Computed values

hexagonal NbTaC2 (space group P-6) (-2.4% biaxial strain parallel to (0001)) was studied in PBE (remark: doubtful: the cell may not be fully relaxed), where its DOS within ~0.4 eV of EF equals 0.478 states/eV per atom.
orthorhombic H2MnFeO4 (space group Pmc21) (uniaxially strained by -1.5% along [010], zero transverse strain) was studied in PBEsol (remark: doubtful: the cell isn't fully relaxed), where its DOS within ~0.4 eV of EF equals 0.463 states/eV per atom, its spin polarization around the Fermi energy equals -37.32 %, its largest local magnetic moment (spin contribution) equals 3.359 μB, its energy difference ΔE with respect to the unstrained lattice equals 29.67 meV atom⁻¹ and its uniaxial stress (tension positive) equals -4.759 GPa.
trigonal SnSi11 (space group P3m1) (-2.25% (0001) biaxial strain, out-of-plane dimension fixed) was studied in PBEsol, where its DOS within ~0.4 eV of EF equals 0.092 states/eV per atom, its energy difference ΔE with respect to the unstrained lattice equals 15.26 meV atom⁻¹ and its average in-plane normal stress (+ tensile, − compressive) equals -5.324 GPa.
hexagonal Ti5Ge3 (space group P63/mcm) (-2% biaxial strain parallel to (0001)) was studied in PBEsol, where its DOS within ~0.4 eV of EF equals 0.738 states/eV per atom, its energy difference ΔE with respect to the unstrained lattice equals 17.06 meV atom⁻¹ and its average in-plane normal stress (+ tensile, − compressive) equals -8.157 GPa.
Within rev-vdW-DF2, trigonal Al2B4N3P3 (space group P3m1) (remark: doubtful: the average over energy may be far from the value at the Fermi level itself, and can even change the other way) is found to have a DOS within ~0.4 eV of EF of 0.285 states/eV per atom.
monoclinic NbHf5C6 (space group C2/m) was studied in RPBE, where its DOS within ~0.4 eV of EF equals 0.182 states/eV per atom.
monoclinic NbTaHf2C4 (space group P2/m) was studied in WC, where its DOS within ~0.4 eV of EF equals 0.287 states/eV per atom.
Within AM05, tetragonal PtBe12 (space group I4/mmm) (uniaxially strained by +2.25% along [001], zero transverse strain) is found to have a DOS within ~0.4 eV of EF of 0.154 states/eV per atom, an energy difference ΔE with respect to the unstrained lattice of 4.095 meV atom⁻¹ and a uniaxial stress (tension positive) of 6.850 GPa.